Formula	System	Theory	Remark	per-cell infrared absorption intensity for light polarized normal to the surface [km/mol]
OH-terminated α-cristobalite SiO2(101) with 4.9 single Si-OH groups per nm²	band of the bend of CH bonded to two C and Ru (mixed with the Si-O stretch of OH bonded to Ru and Si; the 5th highest in wavenumber of 5 such; 6 modes per cell) at the reacting site after the step O-H* + RuCp2 → O-Ru(C5H5)* + CpH, 1.6 nm² per periodic cell	DFT (PBEsol)	not checked against measurements; the product may have lower forms	29
H/Si(100)-(2×1) at 1 ML coverage (one H on each dimerized Si)	band of the antisymmetric C-H stretch of CH2 bonded to C and Si (mixed with the antisymmetric C-H stretch of CH2 bonded to two C; one mode per cell) at the reacting site after the step Si-H* + Si(nPr)Cl3 → Si-Si(nPr)Cl2* + HCl, 1.2 nm² per periodic cell	r2SCAN+rVV10	not checked against measurements; the product may have lower forms	1.8
(0001) face of beta-Si3N4 carrying 6.0 NH2 sites and 6.0 NH sites per nm²	band of the antisymmetric N-H stretch of weakly hydrogen-bonded NH2 bonded to Hf and Si (the lower in wavenumber of 2 such; one mode per cell) at the reacting site after the step N-HfCl2(NH2)* + NH3 → N-HfCl(NH2)2* + HCl (earlier: HfCl4 binds at N-H and loses Cl as HCl, then NH3 replaces the grafted group's Cl with NH2, releasing HCl), 1.5 nm² per periodic cell	r2SCAN+rVV10	not checked against measurements; the product may have lower forms	11
hydroxylated m-HfO2(001) with 7.6 bridging OH/nm²	band of the bend of OH bonded to two Hf and Mo (the lower in wavenumber of 2 such; one mode per cell) at the reacting site before the step O-H* + O-MoO2Cl* → (O)2MoO2* + HCl (earlier: MoO2Cl2 binds at O-H and loses Cl as HCl), 1.1 nm² per periodic cell	rev-vdW-DF2	not checked against measurements; less sure, as it couples to atoms that were held	12